1. Zr2ScPt3Pd3In3 (Imm2): r2SCAN meta-GGA (remark: doubtful: the cell and its end members may not have kept one structure) ScPtPdIn–ZrPtPdIn mixing energy (F-43m endmembers as reference) 0.037 meV per atom
2. ZrSc2Pt3Pd3In3 (Imm2): r2SCAN meta-GGA (remark: doubtful: the cell and its end members may not have kept one structure) ScPtPdIn–ZrPtPdIn mixing energy (F-43m endmembers as reference) -0.579 meV per atom